1. an adlayer of atomic P on Al-terminated NiAl(100), 1.0 nm² cell: rev-vdW-DF2 (remark: not checked against measurements) E_f per adsorbate at 1.0 nm⁻² (average, referenced to PH3(g) and H2(g)) -2.01 eV, E_f per adsorbate at 4.0 nm⁻² (average, referenced to PH3(g) and H2(g)) -1.71 eV, E_f per adsorbate at 6.0 nm⁻² (average, referenced to PH3(g) and H2(g)) -1.36 eV, E_f per adsorbate at 10.0 nm⁻² (average, referenced to PH3(g) and H2(g)) -0.93 eV, E_f per adsorbate at 12.1 nm⁻² (average, referenced to PH3(g) and H2(g)) -0.81 eV, E_f per adsorbate at 13.1 nm⁻² (average, referenced to PH3(g) and H2(g)) -0.73 eV
2. NH2 overlayer on the Al/Cu-terminated θ-CuAl2(101) surface, 1.41 nm² surface supercell: RPBE//rev-vdW-DF2 (remark: not checked against measurements) E_f per adsorbate at 0.7 nm⁻² (average, referenced to NH3(g) and H2(g)) -0.57 eV, E_f per adsorbate at 7.1 nm⁻² (average, referenced to NH3(g) and H2(g)) -0.33 eV
3. adlayer of atomic P on Al/Cu-terminated η2-CuAl(001) (axes b < c < a), 1.23 nm² surface supercell: r²SCAN+rVV10//rev-vdW-DF2 (remark: not checked against measurements; the surface itself rearranges) E_f per adsorbate at 6.5 nm⁻² (average, referenced to PH3(g) and H2(g)) -0.89 eV
4. atomic nitrogen adsorbed as a layer on Rh(100), 1.16 nm² surface supercell: rev-vdW-DF2 (remark: the surface itself rearranges) average formation energy per adsorbed species at 8.6 per square nanometre, relative to N2 in the gas phase -0.25 eV, average formation energy per adsorbed species at 10.3 per square nanometre, relative to N2 in the gas phase -0.01 eV, average formation energy per adsorbed species at 12.0 per square nanometre, relative to N2 in the gas phase 0.18 eV, average formation energy per adsorbed species at 13.8 per square nanometre, relative to N2 in the gas phase 0.30 eV
5. ethylcyclopentadienyl on the Ir(100) surface, 1.19 nm² surface supercell: RPBE//rev-vdW-DF2 (remark: not checked against measurements; a forced packing, past saturation) E_f per adsorbate at 4.2 nm⁻² (average, referenced to CH4(g) and H2(g)) 8.39 eV
6. an adlayer of NH2 on Al-terminated D023-ZrAl3(110), 1.47 nm² cell: rev-vdW-DF2 (remark: not checked against measurements; the surface itself rearranges; lies above a mixture of thinner and denser layers in rev-vdW-DF2) E_f per adsorbate at 8.2 nm⁻² (average, referenced to NH3(g) and H2(g)) -0.85 eV
7. Ru/RuAl(110) adlayer system with atomic Ru on the mixed Al/Ru termination, 1.01 nm² surface supercell: r²SCAN+rVV10//rev-vdW-DF2 (remark: not checked against measurements; lies above a mixture of thinner and denser layers in rev-vdW-DF2; the energy of spin polarization is rev-vdW-DF2's; the slab's lower magnetic state isn't used) adlayer formation energy per adsorbate at 3.9/nm², with bulk Ru as the reference state 1.17 eV
8. an adlayer of CH3O on Al-terminated Ni2Al3(10-11), 1.21 nm² cell: r²SCAN+rVV10//rev-vdW-DF2 (remark: not checked against measurements; the surface itself rearranges) average formation energy per adsorbate at a coverage of 8.3 nm⁻², relative to gas-phase CH4, H2O and H2 -0.38 eV, average formation energy per adsorbate at a coverage of 9.1 nm⁻², relative to gas-phase CH4, H2O and H2 -0.33 eV, average formation energy per adsorbate at a coverage of 10.8 nm⁻², relative to gas-phase CH4, H2O and H2 -0.16 eV